{"formula": "4H-SiC", "sg": "P63mc", "case": "-2.4% biaxial strain in the (0001) plane", "xc": "HSE06 hybrid DFT", "calculated band gap [eV]": 3.04, "measured": "unstrained SiC (4H, P63mc): band gap = 3.26 eV (300 K)"}
{"formula": "CuAg3", "sg": "P-6m2", "xc": "PET-OMat-S (machine-learned potential)", "remark": "without LO-TO splitting", "highest zone-center phonon frequency [cm-1]": 189}
{"formula": "MoW3S5Se3", "sg": "P3m1", "case": "uniaxial [11-20] strain of +1.6%, laterally clamped", "xc": "r2SCAN+D3(BJ)", "remark": "without LO-TO splitting", "highest zone-center phonon frequency [cm-1]": 462}
{"formula": "Ba2SnS4", "sg": "P21/m", "xc": "MS1", "formation energy [eV/atom]": -1.57}